- ZrMo2C (P63/mmc): DFT-PBEsol lowest zone-center optical phonon frequency (negative if imaginary) -34.30 1/cm
- C2 Ge1 Pb2 Sn1 (P3m1, no. 156): DFT-r2SCAN lowest zone-center optical phonon frequency (negative if imaginary) 33.51 1/cm
- Ga1 Sn1 Ti4 (P6̄m2, no. 187), -4.5% biaxial strain in the (11-20) plane, other dimensions held: DFT-PBEsol lowest zone-center optical phonon frequency (negative if imaginary) 90.29 1/cm
- B1 Y2 (R3̄m, no. 166): DFT-HSE06 lowest zone-center optical phonon frequency (negative if imaginary) 129.5 1/cm